With HISS, we obtain for missing O atom near the interface of amorphous HfO2 with amorphous SiO2, atomistic model 2 (1.2 Å into the amorphous SiO2 from interface 1, total charge 0, reaction: Si-Si + HF → Si-F + H-Si) (remark: one path at one site in one model; an end point may not be fully relaxed; may include a change elsewhere in the stack; the reactants have a lower arrangement; not checked against measurements) an activation barrier in the forward direction of 1.78 eV.
Calculations on a Si dangling bond with three Si back-bonds in the near-interface region of Si(001) covered by HfSiO4 (0.5 Å into the Si from interface 2, the lower (001) face of Si against HfSiO4, total charge 0, reaction: Si-H + H2O → Si-OH + H2) with HSE06 (remark: one path at one site in one model; an end point may not be fully relaxed; not checked against measurements) yield an activation barrier in the forward direction of 1.29 eV, a reverse energy barrier of 1.70 eV and a reaction energy of -0.42 eV.